crystal & symmetry & system & theory & remark & E(2+/+) - E$_{VBM}$ [eV] & E$_{CBM}$ - E(2+/+) [eV] \\
\hline
α-Al2O3 & R-3c & C on Al's site next to a vacancy of O, net spin 1 μB at charge +2 and 0 μB at charge +1 & HSE06 & one charge is never the lowest (negative U) & 2.72 & 5.40 \\